DFT results

| crystal | system | functional | HSE06 lattice thermal conductivity along the most conductive direction at room temperature [W/(m K)] | κL,avg (300 K, isotopically pure, BTE, HSE06) [W/(m K)] | relative contribution of four-phonon processes to the scattering of heat-carrying modes at room temperature, from the Boltzmann transport equation with HSE06 [%] | κ-weighted median phonon MFP (HSE06, BTE, 300 K) [nm] | lattice thermal conductivity along the a axis at room temperature from the Boltzmann transport equation with HSE06 [W/(m K)] | lattice thermal conductivity along the b axis at room temperature from the Boltzmann transport equation with HSE06 [W/(m K)] |
|---|---|---|---|---|---|---|---|---|
| β-TiBa2O4 | temperature: 300 | HSE06 hybrid DFT | 1.32 | 1.10 | 14.5 | 10.8 | 1.03 | 1.32 |